{"formula": "substitutional nitrogen impurity (N_O) in low-density (5.24 g cm⁻³) amorphous InGaZnO₄", "case": "at an O site with original Ga–O bonds of 1.86 and 1.90 Å and Zn–O bonds of 2.03 and 2.27 Å", "xc": "HISS", "remark": "a learned potential made the glass; not checked against measurements, and a related check on crystals missed; a single hole may be bound too weakly; one site in one model; includes a lasting rearrangement of the glass", "effective correlation energy U [eV]": 0.55}
{"formula": "α-cristobalite SiO₂(101) hydroxylated with 4.9 single silanols per nm², with Cl in place of 4.9 OH per nm²", "case": "removal of one surface atom as SiCl4(g), 1.63 nm² supercell", "xc": "r2SCAN+rVV10", "remark": "not checked against measurements; an upper bound", "removal energy (at the easiest site found, with any ligands taken from the surface) [eV]": 13.31}